[PBEsol ΔSCF on r2SCAN+rVV10 geometries] pristine monoclinic HfO2(001), C atom (bonded to O and Co, and to O of the surface; one of 2 alike) of intact adsorbed CoCp(CO)2, at a coverage of 0.95/nm² (remark: not checked against measurements; the surface is metastable, as it has a lower form; a bond of the surface opens; less sure, as electrons probably drifted into a level that the hole pulls down): core-level C 1s binding-energy shift (relative to C bonded to O and Co in gaseous CoCp(CO)2) = -0.11 eV
[finite-field PBEsol] α-cristobalite SiO2(101) with 4.9 single silanols per nm², those unreacted O-H bonds that were held in place (5 per cell) around the step O-H* + Hf(NEt2)4 → O-Hf(NEt2)3* + HNEt2, 1.6 nm² cell (remark: not checked against measurements; the product may have lower forms; each bond is taken as a local mode): ΣI_IR of their stretches (after the step, E ∥ surface normal) = 37 km/mol